{"compound": "Hf₂N₄NbV (010) surface", "space_group": "Cm", "system": "6.2 Å thick", "method": "GGA-PBEsol", "work function Φ [eV]": 3.57}
{"compound": "Mo₂V₉ (110) surface", "space_group": "C2/m", "system": "4.0 Å thick", "method": "HSE", "work function Φ [eV]": 3.90}